PBE0-D3(BJ) on r²SCAN+rVV10 geometries predicts that the reaction Ga-O + H2S → Ga-SH + H-O of one molecule with one Ga-O bond in amorphous Ga2O3 (at one 1.88 Å bond picked as typical, with the attacked Ga bonded to 4 O, and the leaving O to 3 Ga at angles of 123° and 136° to the bond) (remark: a learned potential made the glass; the molecule falls apart with no barrier) has a calculated Eg (supercell, Γ, product state) of 3.98 eV. PBE0-D3(BJ) on r²SCAN+rVV10 geometries gives the reaction In-O + HCl → In-Cl + H-O of one molecule with one In-O bond in amorphous In2O3 (at one 2.27 Å bond picked as typical, with the attacked In bonded to 5 O, and the leaving O to 4 In at angles of 89°, 92° and 115° to the bond) (remark: a learned potential made the glass) a calculated band gap Eg at Γ of the pristine host (no molecule present) of 2.84 eV.